DFT results

compound	system	functional	remark	core-level Ru 3d5/2 binding-energy shift (relative to the substrate's own line) [eV]
clean (110)-oriented RuAl surface	surface Ru atom (bonded to H, 6 Al and 4 Ru, and to C and N of the adsorbate; 0.2 Å above the adsorbate-free surface's top heavy atom) beside reacted Ta(NMe2)5 (split into C8H24N4Ta (on Al and Ru), C2H5N (on Al and Ru) and H (on Ru)), coverage 1.00 per nm²	RPBE ΔSCF on r²SCAN+rVV10 geometries	its lab check passed, but had no case like this; other products may be lower	0.90